Computed values

orthorhombic VTiO$_4$ (space group Cmmm) | AM05 | magnetic moment 0.17 Bohr magnetons per atom
B20 MnSi, (001) surface, t$_{film}$ = 8.9 Å | AM05 | magnetic moment 0.75 Bohr magnetons per atom
orthorhombic PtCoFe (space group Imm2), (100) surface, t$_{film}$ = 6.6 Å | RPBE | magnetic moment 1.69 Bohr magnetons per atom
spinel Fe2MnO4 (space group Fd-3m) | PBEsol (remark: not the ground state) | magnetic moment 1.00 Bohr magnetons per atom; vs experimental value: saturation moment per atom = 0.714 μB (spinel, 0 K)
tetragonal CrTiN$_2$ (space group P4/mmm), (110) surface, t$_{film}$ = 8.3 Å | PBEsol | magnetic moment 0.66 Bohr magnetons per atom
WV2MoO10 (space group P-4) | HSE06 | magnetic moment 0.14 Bohr magnetons per atom
hexagonal CuCo (space group P$\bar{6}$m2) | PBEsol | magnetic moment 0.82 Bohr magnetons per atom
orthorhombic TaTiO$_4$ (space group Cmmm) | PBEsol | magnetic moment 0.09 Bohr magnetons per atom
CoO, (001) film, about 12 Å thick, with Mn for the outermost Co | PBEsol | magnetic moment 1.73 Bohr magnetons per atom
orthorhombic NiFe$_2$ (space group Immm), (010) surface, t$_{film}$ = 8.4 Å | PBEsol | magnetic moment 2.00 Bohr magnetons per atom
hexagonal Mn$_2$SbBi (space group P$\bar{6}$m2) | WC | magnetic moment 1.71 Bohr magnetons per atom
Ni (space group Im-3m) | LDA | magnetic moment 0.41 Bohr magnetons per atom; vs experimental value: Ni (bcc, Im-3m): saturation moment per atom = 0.52 μB (film, grown on GaAs(100), thickness up to 3.5 nm)
FeCo, thin (010)-oriented layer, ~10 Å thick ({110} of the parent cubic lattice), outermost Fe replaced by Mn | LDA | magnetic moment 2.21 Bohr magnetons per atom
monoclinic Ni$_4$CoFeB$_6$ (space group Cm) | LDA | magnetic moment 0.05 Bohr magnetons per atom
hcp Co (space group P6$_3$/mmc), (0001) surface, t$_{film}$ = 18.1 Å | PBE | magnetic moment 1.60 Bohr magnetons per atom
SbVSe4 (space group P2/m) | PBE+D3(BJ) | magnetic moment 0.10 Bohr magnetons per atom
trigonal CuNi$_2$ (space group P$\bar{3}$m1), (11$\bar{2}$0) surface, t$_{film}$ = 3.8 Å | PBE | magnetic moment 0.43 Bohr magnetons per atom
hexagonal FeNi (space group P$\bar{6}$m2) | r2SCAN | magnetic moment 1.68 Bohr magnetons per atom; vs experimental value: Fe0.5Ni0.5 (alloy, Fm-3m): saturation moment per atom = 1.56 μB (single crystal, 300 K, disordered, volume magnetization)
orthorhombic HfTiCrN$_3$ (space group Imm2), (010) surface, t$_{film}$ = 4.3 Å | r2SCAN | magnetic moment 0.52 Bohr magnetons per atom
rhombohedral CrAgS$_2$ (space group R3m) | LDA | magnetic moment 0.75 Bohr magnetons per atom
Co2NiCl5Br (space group Cm) | vdW-DF2 | magnetic moment 0.89 Bohr magnetons per atom
tetragonal FeO (space group P4$_2$/mmc), (101) surface, t$_{film}$ = 9.9 Å | PBE (remark: not the ground state) | magnetic moment 1.50 Bohr magnetons per atom
L10 NiPd (space group P4/mmm), (110) surface, t$_{film}$ = 3.8 Å | PBEsol | magnetic moment 0.57 Bohr magnetons per atom
tetragonal CuGdAs$_2$ (space group P4/nmm) | PBE | magnetic moment 1.73 Bohr magnetons per atom